{"compound": "TiO2(B)", "space_group": "C2/m", "method": "DFT (PBE)", "min. internuclear distance [angstrom]": 1.774}
{"compound": "AgCuNiSn", "space_group": "Pmm2, No. 25", "system": "In_Sn defect (site 2 of 2), 25% In substitution", "method": "DFT (PBE)", "near-Fermi-level density of states (DOS, window half-width ≈ 0.4 eV) [states/eV per atom]": 0.439}
{"compound": "PtSTe", "space_group": "P3m1, No. 156", "system": "(11-20)-oriented surface, 9.6 Å thick film", "method": "DFT (PBEsol)", "work function φ [eV]": 5.06}
{"compound": "Li3PS2Se2", "space_group": "P-42_1m, No. 113", "system": "V_S⁰ defect, 32-atom supercell, elemental reference states", "method": "DFT-LDA", "remark": "doubtful: it includes the strain energy of another functional's geometry", "ΔEf [eV]": 1.60}
{"compound": "MoN", "space_group": "I4/mmm", "system": "(101) surface, 5.5 Å film", "method": "DFT (PBE)", "γ_surf [J m⁻²]": 1.92}
{"compound": "Cd6S3SeTe2", "space_group": "Cm, No. 8", "method": "DFT (PBEsol)", "CBM effective mass [m₀]": 0.08}
{"compound": "ordered Ta0.8Nb0.2C", "space_group": "I4/mmm, No. 139", "method": "DFT (PBE)", "lattice parameter along the a axis [angstrom]": 3.168, "c-axis length [angstrom]": 22.39}
{"compound": "wurtzite SZn", "space_group": "P6_3mc, No. 186", "system": "(10-10)-oriented surface, 6.6 Å thick film", "expt.": "SZn (phase not stated): ionisation energy 7.5 eV (photothreshold)", "method": "r2SCAN meta-GGA", "valence band maximum below the vacuum level [eV]": 6.20}